{"compound": "N DB with three Ga back bonds near the Si3N4/GaN interfaces on the polar faces", "system": "0.8 Å into the GaN from interface 2, the N face, (000-1), of GaN against Si3N4, total charge 0, reaction: N-H + H′2 → N-H′ + HH′", "method": "HISS", "remark": "one path at one site in one model; an end point may not be fully relaxed; more than one step, with one saddle converged; not checked against measurements", "transition-state energy relative to the isolated neutral passivated site and gas-phase H2 [eV]": 1.40}